Relaxed structures from a DFT study of these cases:
- a regular Si-Si bond with added H and OH near the interface of SiO2 on Si0.75Ge0.25(001) strained to Si
- a regular Si-Si bond near the interface of SiO2 on Si0.75Ge0.25(001) strained to Si

They can include metastable forms and reference structures, such as a clean host or a free molecule. Learned potentials proposed many of the starting structures, and made any amorphous part.

A periodic cell (Ge20H8O70Si113), relaxed in r2SCAN:
211
Lattice="10.8886 0 0 0 10.8886 0 0.5327 0.1803 30.2467" pbc="T T T"
O 2.802 8.214 0.133
O 8.305 2.72 0.245
Si 4.42 4.112 0.643
Si 1.646 7.124 0.591
Si 3.928 9.335 0.598
Si 1.282 1.301 0.702
Si 7.449 7.392 0.74
Si 9.14 9.119 0.734
Si 7.242 1.574 0.781
Si 9.416 3.793 0.832
Si 2.804 5.418 1.816
Si 5.568 8.211 1.909
Si 2.82 0.049 1.951
Si 8.298 5.534 1.956
Si 0.086 8.216 1.962
Si 5.675 2.77 2.071
Si 8.287 10.853 2.093
Si 10.916 2.615 2.16
Si 4.19 6.781 3.23
Si 4.198 1.401 3.314
Si 1.486 4.076 3.288
Si 1.46 9.566 3.328
Si 6.988 4.161 3.396
Si 9.684 6.808 3.355
Si 6.832 9.549 3.383
Si 9.605 1.283 3.51
Si 2.851 8.169 4.627
Si 2.849 2.758 4.681
Ge 0.117 5.404 4.731
Ge 5.507 5.45 4.725
Si 8.27 8.178 4.68
Si 8.293 2.753 4.766
Ge 0.109 10.821 4.83
Ge 5.483 10.899 4.766
Ge 1.503 1.398 6.132
Ge 6.901 1.398 6.145
Si 4.16 4.071 6.124
Ge 1.509 6.827 6.095
Ge 6.921 6.837 6.123
Si 4.13 9.491 6.117
Si 9.643 4.054 6.158
Si 9.578 9.464 6.155
Si 5.51 2.74 7.51
Si 10.987 2.715 7.536
Si 2.83 5.43 7.503
Si 8.274 5.418 7.494
Si 10.965 8.134 7.491
Si 5.513 8.182 7.502
Si 2.819 10.864 7.507
Si 8.249 10.859 7.506
Si 1.429 9.502 8.836
Si 9.596 1.336 8.859
Si 4.162 1.365 8.85
Si 1.48 4.062 8.872
Si 6.909 4.062 8.852
Si 4.163 6.811 8.862
Si 9.62 6.775 8.856
Si 6.879 9.517 8.876
Si 2.84 2.714 10.238
Si 8.252 2.698 10.221
Ge 5.523 5.412 10.234
Si 8.257 8.136 10.196
Si 2.795 8.181 10.208
Ge 10.93 10.823 10.247
Ge 10.966 5.39 10.255
Ge 5.493 10.891 10.261
Ge 1.46 1.337 11.613
Si 4.18 4.047 11.649
Si 9.6 3.996 11.624
Ge 1.473 6.806 11.643
Ge 6.924 6.788 11.645
Si 9.552 9.441 11.631
Si 4.087 9.536 11.624
Ge 6.887 1.387 11.689
Si 5.484 8.201 12.916
Si 10.976 2.676 12.992
Si 8.259 5.323 13.002
Si 2.872 5.43 13.006
Si 10.883 8.081 13.012
Si 8.218 10.797 13.002
Si 5.499 2.751 13.107
Si 2.742 10.85 13.065
Si 9.623 1.249 14.296
Si 1.475 4.063 14.296
Si 4.235 6.859 14.328
Si 6.769 9.501 14.349
Si 4.068 1.39 14.412
Si 9.572 6.658 14.382
Si 1.337 9.422 14.366
Si 6.931 4.079 14.486
Si 8.13 8.046 15.601
Si 8.322 2.578 15.699
Si 3 3.015 15.743
Si 2.766 8.11 15.666
Si 10.888 10.756 15.743
Ge 11.009 5.331 15.779
Ge 5.771 5.753 15.81
Ge 5.382 10.884 15.775
H 9.224 9.005 15.953
O 1.057 0.733 16.659
Si 7.085 1.064 17.017
Si 10.048 3.515 16.98
Si 4.179 4.582 16.981
Si 1.757 6.517 17.046
Si 3.91 9.541 17.091
O 2.357 2.709 17.249
O 7.877 10.531 17.332
Ge 6.977 7.177 17.488
Si 9.466 10.116 17.476
Si 0.902 2.063 17.589
O 2.983 5.557 17.578
H 2.988 10.431 17.847
O 4.973 3.86 18.211
H 9.598 3.934 18.316
O 1.034 7.202 18.337
O 9.714 8.733 18.314
O 6.764 1.9 18.404
O 9.886 0.456 18.49
Si 5.364 8.557 18.596
H 9.163 0.789 19.04
Si 6.258 3.323 19.023
O 7.479 4.403 19.064
Si 10.549 7.576 19.094
O 0.894 1.908 19.197
O 9.602 6.252 19.172
Si 8.002 5.93 19.328
O 5.922 9.866 19.439
O 4.795 7.524 19.753
Si 11.06 1.359 20.534
O 5.783 3.092 20.534
O 10.991 8.118 20.552
O 9.406 1.299 20.788
O 0.716 10.744 20.849
O 7.746 6.263 20.909
Si 5.659 10.421 20.944
O 4.638 0.774 21.043
O 3.234 2.947 21.291
Si 4.606 7.66 21.364
Si 4.706 2.337 21.468
Si 10.919 9.426 21.499
O 7.071 10.974 21.5
O 0.608 2.471 21.599
O 3.084 7.228 21.719
O 9.344 9.74 21.743
Si 8.626 0.299 21.825
O 4.992 9.189 21.776
O 1.601 4.908 21.873
Si 1.875 3.304 22.111
O 5.576 6.682 22.197
Si 7.069 6.106 22.378
Si 2.397 6.086 22.644
O 7.038 4.556 22.858
O 0.756 9.142 22.903
O 5.267 2.546 22.977
O 8.782 0.904 23.301
O 3.578 5.298 23.42
O 7.81 6.978 23.53
O 1.965 2.804 23.635
Si 6.26 3.506 23.824
O 1.45 6.773 23.75
Si 0.704 8.142 24.165
H 2.385 3.334 24.317
O 10.078 7.784 24.536
Si 8.145 1.211 24.742
O 7.274 2.568 24.657
O 5.425 4.356 24.924
Si 8.624 7.238 24.909
Si 4.035 5.166 24.95
O 7.223 10.83 25.185
O 1.414 8.828 25.425
O 4.186 6.628 25.586
O 9.388 1.459 25.745
O 2.85 4.311 25.663
O 8.735 5.828 25.716
O 7.949 8.368 25.869
O 5.448 8.908 26.034
Si 6.92 9.583 26.18
H 2.921 10.695 26.21
O 0.787 2.776 26.427
Si 4.568 7.72 26.712
Si 2.174 9.521 26.668
Si 10.186 2.281 26.878
Si 2.076 3.62 26.906
O 9.342 3.633 27.206
Si 8.973 5.215 27.197
O 3.217 8.412 27.278
O 3.141 2.629 27.602
O 5.291 4.202 27.67
O 6.998 10.204 27.683
O 5.396 6.895 27.848
O 1.077 9.989 27.766
O 5.421 1.479 27.948
O 1.673 4.818 27.899
O 10.2 6.051 27.881
O 7.608 5.413 28.036
O 10.368 1.241 28.114
Si 4.603 2.841 28.253
Si 6.034 5.487 28.356
Si 6.172 0.253 28.716
Si 0.566 5.573 28.795
Si 11.024 10.803 28.795
O 9.909 9.788 29.407
O 1.329 6.798 29.518
H 7.713 7.34 29.549
O 5.087 10.216 29.495
O 7.205 0.945 29.733
O 4.461 3.112 29.845
O 10.872 4.503 29.846
H 2.346 2.442 29.977
O 5.807 5.365 29.964
O 0.978 0.359 30.096

A periodic cell (Ge20H8O70Si113, charge +2), relaxed in HSE06:
211
Lattice="10.8886 0 0 0 10.8886 0 0.5327 0.1803 30.2467" pbc="T T T"
O 2.844 8.197 0.179
O 8.345 2.722 0.278
Si 4.408 4.119 0.642
Si 1.688 7.105 0.612
Si 3.962 9.319 0.646
Si 1.294 1.263 0.702
Si 7.27 1.574 0.769
Si 7.474 7.377 0.78
Si 9.165 9.096 0.756
Si 9.463 3.78 0.869
Si 2.837 5.425 1.859
Si 2.84 0.038 1.971
Si 5.691 2.768 2.047
Si 8.338 5.527 1.983
Si 0.116 8.202 1.97
Si 5.604 8.205 1.952
Si 8.313 10.852 2.087
Si 0.078 2.6 2.181
Si 4.226 1.408 3.316
Si 1.523 4.075 3.313
Si 4.223 6.784 3.259
Si 1.487 9.556 3.337
Si 7.008 4.152 3.388
Si 9.719 6.813 3.374
Si 6.875 9.56 3.399
Si 9.631 1.278 3.511
Si 2.889 8.182 4.64
Si 2.898 2.771 4.698
Ge 0.16 5.415 4.747
Ge 5.549 5.453 4.731
Si 8.319 8.2 4.694
Ge 5.525 0.031 4.771
Si 8.328 2.763 4.758
Ge 0.141 10.823 4.828
Ge 1.534 1.408 6.125
Si 4.208 4.09 6.142
Ge 1.554 6.844 6.11
Ge 6.96 6.853 6.117
Si 4.169 9.512 6.118
Ge 6.946 1.422 6.153
Si 9.675 4.069 6.155
Si 9.627 9.486 6.175
Si 0.142 2.74 7.526
Si 5.567 2.773 7.526
Si 8.317 5.444 7.485
Si 2.888 5.462 7.516
Si 0.133 8.164 7.507
Si 5.559 8.208 7.494
Si 2.859 10.888 7.499
Si 8.313 10.902 7.516
Si 4.192 1.401 8.832
Si 9.66 6.803 8.842
Si 6.934 9.549 8.848
Si 9.652 1.392 8.881
Si 1.53 4.082 8.855
Si 6.969 4.104 8.866
Si 4.222 6.852 8.875
Si 1.496 9.53 8.852
Si 2.896 2.76 10.232
Ge 11.013 5.415 10.22
Ge 5.587 5.457 10.25
Si 2.869 8.223 10.234
Si 8.306 8.178 10.172
Ge 5.543 10.929 10.208
Si 8.323 2.774 10.254
Ge 11.013 10.883 10.251
Ge 1.545 1.393 11.641
Ge 6.886 1.453 11.637
Si 4.225 4.094 11.65
Ge 1.52 6.808 11.609
Si 9.603 9.498 11.584
Si 4.194 9.595 11.627
Si 9.683 4.082 11.672
Ge 6.992 6.849 11.652
Si 10.948 8.135 12.933
Si 5.562 8.249 12.945
Si 8.22 10.853 12.899
Si 11.073 2.75 13.029
Si 2.892 5.442 13.01
Si 8.357 5.454 13.047
Si 5.542 2.809 13.11
Si 2.915 10.954 13.076
Si 9.534 1.358 14.18
Si 1.499 9.421 14.207
Si 4.227 6.913 14.287
Si 6.86 9.595 14.345
Si 1.595 4.075 14.411
Si 7.001 4.142 14.432
Si 9.714 6.798 14.428
Si 4.197 1.48 14.541
Si 11.06 10.932 15.298
Si 8.331 8.284 15.632
Si 8.367 2.684 15.697
Ge 5.705 5.708 15.707
Si 2.801 8.166 15.672
Ge 11.123 5.434 15.798
Ge 5.58 10.954 15.865
Si 3.055 3.009 15.989
O 1.062 1.015 16.216
H 10.58 10.138 16.659
Si 10.075 3.661 16.952
Si 3.827 9.76 17
Si 7.276 1.196 17.137
Si 4.243 4.647 17.139
Si 1.822 6.602 17.127
Ge 6.643 7.48 17.088
Si 9.216 9.623 17.253
Si 0.799 2.06 17.447
O 2.316 2.646 17.468
H 2.871 10.715 17.608
O 8.367 10.932 17.644
O 3.058 5.667 17.67
H 9.597 4.032 18.288
O 6.769 2.038 18.428
O 5.168 4.158 18.392
O 1.078 7.293 18.404
Si 5.168 8.78 18.545
O 9.784 8.815 18.521
O 11.194 1.201 18.723
O 7.218 6.813 18.988
Si 6.354 3.4 19.193
O 9.705 6.281 19.301
Si 10.639 7.62 19.251
O 7.679 4.342 19.376
H 6.327 6.862 19.408
O 5.862 9.977 19.402
O 4.831 7.598 19.658
Si 8.257 5.786 19.811
Si 10.946 1.265 20.332
O 5.801 3.052 20.641
O 9.366 1.23 20.721
O 11.071 8.169 20.691
O 0.707 2.651 20.806
O 0.721 10.803 20.947
Si 5.659 10.439 20.96
O 4.604 0.751 21.09
O 3.248 2.958 21.295
Si 4.68 7.644 21.313
O 8.176 6.029 21.384
Si 4.683 2.306 21.539
O 7.076 10.942 21.483
O 1.647 5.001 21.617
Si 10.949 9.489 21.639
O 3.172 7.232 21.662
O 5.064 9.15 21.747
Si 8.613 0.312 21.843
Si 1.766 3.378 21.787
O 5.736 6.6 21.925
O 9.369 9.77 21.852
Si 2.405 6.096 22.539
Si 7.09 6.011 22.601
O 0.776 9.215 23.042
O 5.189 2.449 23.058
O 6.911 4.484 23.057
O 8.696 1.019 23.274
O 1.406 2.862 23.263
O 3.545 5.293 23.354
O 1.407 6.764 23.596
O 7.566 6.952 23.807
H 1.778 3.275 24.049
Si 6.126 3.4 23.975
Si 0.65 8.066 24.18
O 9.998 7.683 24.392
Si 8.1 1.173 24.769
O 7.138 2.471 24.8
Si 3.873 5.108 24.923
O 5.211 4.225 25.006
Si 8.61 7.206 25.032
O 7.264 10.72 25.145
O 2.615 4.274 25.512
O 1.292 8.576 25.547
O 4.081 6.554 25.583
O 9.347 1.436 25.751
O 8.801 5.795 25.8
O 8.061 8.363 26.022
O 5.516 8.777 25.965
H 2.775 10.575 26.004
Si 6.941 9.527 26.202
O 0.754 2.684 26.418
Si 2.129 9.425 26.648
Si 4.572 7.653 26.67
Si 10.158 2.222 26.902
Si 2.017 3.585 26.853
O 3.269 8.419 27.247
O 9.358 3.589 27.266
Si 8.999 5.173 27.283
O 3.159 2.666 27.514
O 5.342 4.162 27.688
O 6.932 10.213 27.668
O 5.401 6.836 27.801
O 1.117 9.96 27.79
O 1.64 4.775 27.858
O 5.363 1.462 28.007
O 10.203 6.017 27.983
O 10.349 1.162 28.112
O 7.625 5.389 28.09
Si 4.579 2.848 28.258
Si 6.045 5.46 28.368
Si 6.163 0.257 28.742
Si 0.608 5.536 28.831
Si 11.034 10.75 28.81
O 9.935 9.722 29.421
O 1.417 6.743 29.53
H 7.726 7.324 29.594
O 5.132 10.209 29.565
O 7.236 0.963 29.71
O 4.381 3.163 29.837
H 2.358 2.369 29.949
O 10.957 4.475 29.91
O 5.788 5.376 29.97
O 0.955 0.331 30.123

A periodic cell (Ge20H8O70Si113, charge +1, net moment 1 μB), relaxed in HSE06:
211
Lattice="10.8886 0 0 0 10.8886 0 0.5327 0.1803 30.2467" pbc="T T T"
O 2.833 8.199 0.175
O 8.327 2.723 0.278
Si 4.397 4.093 0.639
Si 1.685 7.1 0.612
Si 3.95 9.321 0.644
Si 1.278 1.255 0.691
Si 7.259 1.566 0.767
Si 7.459 7.372 0.778
Si 9.16 9.078 0.755
Si 9.439 3.776 0.89
Si 2.83 5.416 1.849
Si 5.591 8.207 1.947
Si 2.825 0.039 1.966
Si 5.674 2.75 2.047
Si 8.313 5.526 1.989
Si 0.107 8.191 1.97
Si 8.308 10.845 2.077
Si 0.063 2.591 2.178
Si 4.207 6.785 3.249
Si 4.207 1.404 3.318
Si 1.507 4.076 3.302
Si 1.47 9.558 3.33
Si 6.98 4.15 3.383
Si 9.701 6.812 3.373
Si 6.862 9.565 3.39
Si 9.615 1.274 3.507
Si 2.874 8.185 4.63
Si 2.881 2.777 4.69
Si 8.311 2.767 4.747
Ge 0.146 5.418 4.74
Ge 5.529 5.458 4.723
Si 8.304 8.208 4.686
Ge 5.513 0.034 4.768
Ge 0.127 10.826 4.822
Ge 1.514 1.419 6.114
Ge 6.928 1.435 6.146
Si 4.186 4.102 6.132
Si 9.655 4.077 6.143
Ge 1.535 6.855 6.099
Ge 6.939 6.864 6.102
Si 4.152 9.518 6.108
Si 9.608 9.497 6.168
Si 5.549 2.791 7.513
Si 11.011 2.753 7.513
Si 2.87 5.477 7.507
Si 8.296 5.46 7.466
Si 5.543 8.218 7.483
Si 11.004 8.178 7.495
Si 2.842 10.9 7.482
Si 8.297 10.918 7.507
Si 4.174 1.415 8.811
Si 1.507 4.101 8.839
Si 9.635 6.821 8.821
Si 1.477 9.55 8.836
Si 6.917 9.564 8.833
Si 9.633 1.413 8.872
Si 6.944 4.134 8.85
Si 4.203 6.869 8.865
Si 2.88 2.779 10.206
Si 8.299 2.807 10.23
Ge 10.987 5.439 10.197
Ge 5.568 5.485 10.248
Si 2.852 8.248 10.218
Si 8.291 8.199 10.158
Ge 5.523 10.945 10.185
Ge 11 10.907 10.238
Ge 1.534 1.422 11.622
Ge 6.861 1.483 11.598
Si 4.198 4.112 11.63
Ge 1.487 6.839 11.579
Ge 6.969 6.893 11.646
Si 9.588 9.525 11.569
Si 4.175 9.621 11.612
Si 9.653 4.118 11.651
Si 10.941 8.171 12.921
Si 5.546 8.302 12.947
Si 8.193 10.892 12.859
Si 11.049 2.781 12.991
Si 2.853 5.47 12.969
Si 8.335 5.497 13.032
Si 2.904 0.098 13.062
Si 5.514 2.817 13.081
Si 9.529 1.379 14.136
Si 4.193 6.929 14.234
Si 1.497 9.462 14.2
Si 6.846 9.681 14.336
Si 1.545 4.114 14.376
Si 6.964 4.16 14.38
Si 9.674 6.872 14.413
Si 4.178 1.501 14.543
Si 11.03 10.951 15.291
Si 8.37 2.729 15.629
Ge 5.668 5.721 15.627
Si 2.827 8.212 15.643
Si 8.248 8.328 15.606
Ge 11.076 5.479 15.766
Ge 5.579 0.131 15.906
Si 3.001 3.044 15.947
O 1.005 1.05 16.218
H 10.518 10.137 16.594
Si 10.02 3.721 16.948
Si 7.303 1.32 17.144
Si 4.196 4.681 17.064
Si 1.799 6.651 17.056
Ge 6.812 7.229 17.094
Si 3.983 9.643 17.054
Si 9.145 9.655 17.247
Si 0.754 2.105 17.441
O 2.267 2.696 17.431
O 8.367 0.127 17.646
O 3.015 5.7 17.598
H 3.018 10.543 17.749
H 9.447 4.12 18.246
O 5.05 4.145 18.342
O 1.046 7.329 18.332
O 6.949 2.313 18.395
Si 5.368 8.526 18.535
O 9.777 8.875 18.51
O 11.189 1.237 18.729
Si 6.345 3.63 19.151
Si 10.651 7.673 19.226
O 7.43 4.854 19.312
O 5.981 9.841 19.325
O 9.725 6.352 19.433
O 4.731 7.529 19.659
O 7.473 7.507 19.888
Si 8.24 6.062 20.046
Si 10.981 1.32 20.338
H 7.934 8.236 20.315
O 5.864 3.152 20.601
O 11.168 8.252 20.634
O 9.408 1.29 20.752
O 0.76 2.704 20.782
Si 5.725 10.391 20.838
O 4.713 0.757 20.887
O 0.765 10.876 20.988
O 3.313 2.929 21.244
Si 4.763 7.605 21.287
Si 4.767 2.291 21.425
O 7.125 10.934 21.394
O 1.742 5.016 21.596
O 8.312 5.785 21.63
Si 11 9.53 21.614
O 5.157 9.134 21.691
Si 8.638 0.32 21.809
Si 1.85 3.394 21.752
O 3.258 7.261 21.756
O 9.399 9.774 21.77
O 5.793 6.562 21.969
Si 2.464 6.107 22.551
Si 7.098 5.941 22.704
O 5.253 2.329 22.963
O 0.759 9.219 23.044
O 1.494 2.864 23.228
O 6.826 4.456 23.239
O 8.689 0.961 23.276
O 3.563 5.263 23.386
O 1.417 6.756 23.584
O 7.538 6.932 23.897
H 1.789 3.32 24.021
Si 6.059 3.269 24.004
Si 0.65 8.051 24.164
O 10 7.664 24.403
Si 8.095 1.099 24.77
O 7.082 2.351 24.833
Si 3.847 5.023 24.947
O 5.043 3.957 25.045
Si 8.629 7.169 25.071
O 7.309 10.621 25.151
O 2.51 4.314 25.526
O 1.293 8.563 25.534
O 4.177 6.439 25.627
O 9.341 1.405 25.747
O 8.843 5.744 25.811
O 5.543 8.716 25.986
H 2.813 10.528 26.026
O 8.097 8.301 26.106
Si 6.967 9.462 26.232
O 0.746 2.639 26.442
Si 2.146 9.378 26.644
Si 4.6 7.589 26.685
Si 10.147 2.177 26.907
Si 1.996 3.561 26.862
O 3.272 8.342 27.222
O 9.357 3.545 27.293
Si 9.018 5.133 27.296
O 3.183 2.659 27.468
O 5.373 4.153 27.694
O 6.932 10.188 27.68
O 1.141 9.918 27.796
O 1.644 4.711 27.921
O 5.422 6.824 27.858
O 5.37 1.451 27.996
O 10.222 5.984 27.985
O 10.337 1.105 28.107
O 7.65 5.371 28.106
Si 4.588 2.841 28.236
Si 6.073 5.44 28.393
Si 6.159 0.245 28.738
Si 11.043 10.706 28.805
Si 0.613 5.515 28.855
O 9.945 9.678 29.416
O 1.421 6.738 29.525
H 7.714 7.324 29.591
O 5.115 10.211 29.559
O 7.23 0.954 29.707
O 4.364 3.155 29.815
H 2.334 2.358 29.929
O 10.945 4.486 29.95
O 5.816 5.339 29.993
O 0.954 0.307 30.117

A periodic cell (Ge20H8O70Si113), relaxed in HSE06:
211
Lattice="10.8886 0 0 0 10.8886 0 0.5327 0.1803 30.2467" pbc="T T T"
O 2.824 8.206 0.167
O 8.328 2.728 0.275
Si 1.664 7.113 0.602
Si 3.942 9.33 0.639
Si 1.29 1.302 0.718
Si 4.429 4.131 0.656
Si 7.258 1.58 0.782
Si 7.473 7.395 0.778
Si 9.162 9.123 0.76
Si 9.441 3.799 0.854
Si 2.83 5.434 1.847
Si 5.594 8.22 1.943
Si 2.828 0.048 1.971
Si 8.33 5.542 1.986
Si 0.11 8.215 1.974
Si 5.696 2.782 2.071
Si 8.307 10.866 2.102
Si 0.06 2.631 2.178
Si 4.222 1.412 3.321
Si 1.52 4.088 3.313
Si 4.218 6.793 3.253
Si 1.487 9.563 3.344
Si 7.014 4.165 3.404
Si 9.715 6.822 3.38
Si 6.867 9.564 3.405
Si 9.63 1.298 3.515
Si 2.89 8.186 4.646
Si 2.892 2.775 4.699
Ge 5.546 5.464 4.734
Si 8.313 8.204 4.704
Ge 5.522 0.036 4.781
Si 8.332 2.773 4.773
Ge 0.16 5.425 4.755
Ge 0.144 10.84 4.827
Ge 1.539 1.411 6.138
Si 4.207 4.09 6.139
Ge 1.557 6.849 6.119
Ge 6.959 6.852 6.132
Si 4.173 9.51 6.13
Ge 6.951 1.424 6.161
Si 9.681 4.073 6.17
Si 9.633 9.498 6.171
Si 0.146 2.74 7.541
Si 5.568 2.775 7.526
Si 8.321 5.444 7.502
Si 2.893 5.458 7.52
Si 0.136 8.177 7.507
Si 5.562 8.206 7.514
Si 2.864 10.884 7.513
Si 8.323 10.904 7.523
Si 4.211 1.391 8.837
Si 9.663 6.822 8.844
Si 9.663 1.386 8.9
Si 1.534 4.088 8.865
Si 6.968 4.096 8.876
Si 4.222 6.838 8.891
Si 1.501 9.525 8.868
Si 6.956 9.542 8.856
Si 2.905 2.75 10.223
Ge 11.023 5.447 10.217
Si 8.316 8.177 10.203
Ge 5.57 10.917 10.211
Si 8.322 2.765 10.265
Ge 5.599 5.454 10.27
Si 2.867 8.204 10.254
Ge 11.013 10.862 10.276
Ge 1.571 1.376 11.632
Si 4.231 4.075 11.648
Si 9.668 4.13 11.641
Si 9.617 9.476 11.638
Si 4.237 9.555 11.614
Ge 6.926 1.406 11.662
Ge 1.503 6.817 11.66
Ge 6.997 6.849 11.686
Si 11.068 2.786 12.928
Si 2.921 5.446 13.012
Si 10.951 8.136 13.037
Si 5.584 8.246 13.003
Si 8.255 10.829 12.977
Si 2.958 10.9 13.029
Si 5.568 2.784 13.084
Si 8.373 5.479 13.088
Si 9.648 1.4 14.126
Si 1.552 9.47 14.237
Si 1.558 4.069 14.328
Si 4.249 6.881 14.339
Si 6.984 4.137 14.419
Si 4.252 1.391 14.468
Si 6.918 9.522 14.451
Si 9.637 6.842 14.565
Si 10.843 10.711 15.306
H 9.813 9.655 15.507
Si 8.363 2.658 15.611
Si 2.778 8.113 15.701
Si 2.951 2.832 15.799
Ge 11.086 5.365 15.781
Ge 5.678 5.623 15.761
Si 8.159 8.169 15.936
Ge 5.595 10.902 15.899
O 0.376 0.354 16.778
Si 10.05 3.561 16.916
Si 4.153 4.422 16.987
Si 3.903 9.619 17.046
Si 7.351 1.17 17.099
O 2.151 2.165 17.084
Si 1.808 6.466 17.129
Si 0.614 1.802 17.449
Ge 6.724 7.038 17.489
O 8.523 0.109 17.559
O 3.013 5.453 17.566
H 2.956 10.565 17.688
Si 8.882 9.41 17.759
O 10.372 8.848 18.134
O 5.005 3.84 18.245
H 9.583 3.969 18.253
O 6.864 1.987 18.424
O 1.165 6.95 18.54
Si 5.142 8.494 18.614
O 0.402 1.545 19.012
Si 6.297 3.355 19.077
O 9.523 6.417 19.082
Si 10.682 7.574 19.116
O 7.492 4.451 19.167
O 8.166 9.003 19.176
Si 7.951 6.021 19.351
H 7.346 9.472 19.393
O 5.722 9.808 19.489
O 4.548 7.508 19.779
Si 10.874 1.233 20.515
O 5.749 3.049 20.552
O 10.968 8.085 20.619
O 9.263 1.077 20.74
O 7.737 6.323 20.947
O 0.641 10.699 20.948
Si 5.518 10.347 21.024
O 4.59 0.758 21.127
O 3.171 2.919 21.278
O 0.527 2.478 21.356
Si 4.451 7.611 21.396
Si 4.652 2.336 21.487
O 6.988 10.729 21.547
Si 10.892 9.362 21.602
O 2.952 7.176 21.789
O 4.802 9.14 21.828
Si 8.532 0.152 21.862
O 1.505 4.861 21.852
Si 1.762 3.252 22.022
O 9.337 9.647 21.958
O 5.495 6.646 22.148
Si 7.002 6.117 22.377
Si 2.28 6.008 22.678
O 6.982 4.561 22.844
O 5.19 2.575 22.995
O 0.8 9.065 22.966
O 8.638 0.918 23.267
O 3.486 5.235 23.422
O 1.75 2.724 23.539
O 7.673 6.972 23.582
Si 6.207 3.524 23.825
O 1.334 6.654 23.806
H 2.213 3.205 24.229
Si 0.641 8.055 24.209
O 9.986 7.764 24.481
Si 8.071 1.219 24.734
O 7.204 2.579 24.665
O 5.383 4.384 24.92
Si 3.961 5.13 24.947
Si 8.548 7.235 24.919
O 7.163 10.839 25.204
O 1.306 8.683 25.519
O 2.808 4.217 25.633
O 4.082 6.593 25.592
O 9.338 1.474 25.706
O 8.703 5.84 25.741
O 7.92 8.383 25.884
O 5.417 8.869 26.01
H 2.832 10.616 26.09
Si 6.87 9.579 26.184
O 0.763 2.723 26.435
Si 4.53 7.689 26.693
Si 2.124 9.469 26.666
Si 10.147 2.26 26.858
Si 2.042 3.583 26.906
O 9.336 3.63 27.193
Si 8.959 5.21 27.21
O 3.207 8.409 27.286
O 3.112 2.628 27.642
O 5.279 4.181 27.68
O 6.937 10.197 27.687
O 5.379 6.863 27.81
O 1.088 10.004 27.788
O 1.633 4.808 27.859
O 10.18 6.039 27.91
O 5.385 1.474 27.992
O 10.308 1.2 28.079
O 7.595 5.393 28.05
Si 4.577 2.841 28.284
Si 6.018 5.472 28.35
Si 6.161 0.258 28.743
Si 0.566 5.563 28.798
Si 11.009 10.807 28.798
O 9.925 9.775 29.43
O 1.361 6.766 29.527
H 7.737 7.328 29.591
O 5.104 10.225 29.552
O 7.219 0.96 29.729
O 4.445 3.137 29.869
O 10.892 4.5 29.863
H 2.389 2.433 30.009
O 5.79 5.381 29.957
O 0.945 0.413 30.09
